| Compound | System | Functional | Remark | Result |
|---|---|---|---|---|
| bilayer of WSiGeN4 (N-Ge-N-W-N-Si-N from the bottom) on WSi2N4 sliding from AbBcBbA BcCaCcB to AbBcBbA CaAbAaC stacking | stacking listed bottom to top, anions in uppercase, layers strained to a common in-plane lattice constant | rev-vdW-DF2 | not checked against measurements; this method probably binds layers somewhat too strongly | interlayer binding energy (in AbBcBbA BcCaCcB stacking) 22.69 meV/Å²; sliding barrier (out of AbBcBbA BcCaCcB stacking) 14.38 meV per unit cell; sliding barrier per area (out of AbBcBbA BcCaCcB stacking) 1.930 meV/Å²; sliding barrier (out of AbBcBbA CaAbAaC stacking) 9.58 meV per unit cell |
| a 4-layer stack of InSe in AbbA BccB CbbC BccB stacking | sites lettered from the bottom, anions in capitals | rev-vdW-DF2 | not checked against measurements; sensitive to the choice of valence shells | interlayer E_bind (per interface) 15.63 meV Å⁻² |
| 4-layer stack of WSi2N4 in AbBcBbA BcCaCcB CaAbAaC AbBcBbA stacking | stacking notation starts at the bottom, capitals mark anions | optB86b-vdW | not checked against measurements; this method probably binds layers somewhat too strongly | interlayer E_bind (per interface) 27.57 meV Å⁻² |
| 5-layer stack of BN in Ab Bc Ca Bc Ab stacking | stacking notation starts at the bottom, capitals mark anions | optB86b-vdW | not checked against measurements; this method probably binds layers somewhat too strongly | interlayer E_bind (per interface) 25.52 meV Å⁻² |
| heterobilayer with BN on top of polar CuInP2Se6 | √7×√7/1×1 supercell, twist angle 19°, polar layer strained to match, its polarization pointing toward BN, which is on its Cu side | optB86b-vdW | not checked against measurements; sensitive to the choice of valence shells | binding energy per area between adjacent layers 19.20 meV Å⁻²; interlayer distance between facing atomic planes 3.430 Å |
| 5-layer AbABaBAcACaCAcA WSe2 | stacking notation starts at the bottom, capitals mark anions | optB86b-vdW | not checked against measurements; sensitive to the choice of valence shells | interlayer E_bind (per interface) 25.28 meV Å⁻² |
| stack of α-In2Se3-type Ga2Se3 (fourfold side down), α-In2Se3-type Ga2Se3 (fourfold side up) and α-In2Se3-type Ga2Se3 (fourfold side up) (bottom to top) in AbBcA BaCcB CbAaC stacking | stacking notation starts at the bottom, capitals mark anions | rev-vdW-DF2 | not checked against measurements; rough, as the gap is nearly or fully closed; sensitive to the choice of valence shells | interlayer E_bind (per interface) 17.02 meV Å⁻² |
| vertical heterostructure of MoSe2, WSe2 and MoSe2 monolayers stacked AbA CaC AbA from the bottom up | stacking listed bottom to top, anions in uppercase, layers strained to a common in-plane lattice constant | optB86b-vdW | not checked against measurements; sensitive to the choice of valence shells | interlayer E_bind (per interface) 24.84 meV Å⁻² |
| a bilayer of HfSSe (S-Hf-Se from the bottom) on HfSe2 sliding from AbC AbC to AbC BcA stacking | sites lettered from the bottom, anions in capitals, strained to a common lattice | LDA | not checked against measurements; rough, as the gap is nearly or fully closed; the LDA lacks long-range dispersion | layer–layer binding energy E_b in the AbC AbC stacking 12.84 meV Å⁻² |
| bilayer of WSiGeN4 (N-Ge-N-W-N-Si-N from the bottom) on MoSi2N4 sliding from AbBcBbA BcCaCcB to AbBcBbA CaAbAaC stacking | stacking listed bottom to top, anions in uppercase, layers strained to a common in-plane lattice constant | rev-vdW-DF2 | not checked against measurements; this method probably binds layers somewhat too strongly | interlayer binding energy (in AbBcBbA BcCaCcB stacking) 22.35 meV/Å²; sliding barrier (out of AbBcBbA BcCaCcB stacking) 14.21 meV per unit cell; sliding barrier per area (out of AbBcBbA BcCaCcB stacking) 1.910 meV/Å²; sliding barrier (out of AbBcBbA CaAbAaC stacking) 9.55 meV per unit cell |
| polar α-In2Se3-type monolayer Ga2Te3 covered with a monolayer of PtS2 | √3×√3 polar layer rotated 30° and strained to the 2×2 PtS2 lattice, with its polarization and tetrahedrally coordinated side toward the overlayer | rev-vdW-DF2 | not checked against measurements; rough, as the gap is nearly or fully closed; sensitive to the choice of valence shells | binding energy per area between adjacent layers 14.68 meV Å⁻²; interlayer distance between facing atomic planes 3.430 Å |
| ZrSSe/ZrS2 van der Waals bilayer sliding from AbC AbC to AbC BcA stacking, upper ZrSSe layer with Se facing ZrS2, S facing vacuum and Zr in between | stacking listed bottom to top, anions in uppercase, layers strained to a common in-plane lattice constant | optB86b-vdW | not checked against measurements; sensitive to the choice of valence shells | layer–layer binding energy E_b in the AbC AbC stacking 22.59 meV Å⁻²; interlayer slip barrier from AbC AbC stacking 33.18 meV per unit cell; area-normalised sliding barrier from the AbC AbC stacking 2.829 meV Å⁻²; sliding energy barrier from AbC BcA stacking 2.69 meV per unit cell; maximum interlayer shear stress for sliding out of AbC AbC stacking 516 MPa |